DFT results

DFT (r2SCAN) gives corundum-type In₂O₃ an energy of formation of -1.83 eV/atom. Experimentally, it has a formation enthalpy of -925.92 kJ/mol (α, 298 K).
DFT (r2SCAN) gives a (101)-oriented surface of scandium magnesium cobalt boride (ScMgCo₄B₄) [P2₁/m] (treated as non-magnetic) a work function of 4.00 eV.
the study of doping limits (r2SCAN, against HSE06's band edges) predicts that strontium niobium nitride (Sr₂NbN₃) [C2/c] has a n-type doping limit below the conduction-band bottom of -0.25 eV and a p-type doping limit above the valence-band top of 0.62 eV.
DFT (r2SCAN) gives Mn(NO₃)₂ [Pa-3] a shear modulus of 10 GPa and a Young's modulus of 27 GPa.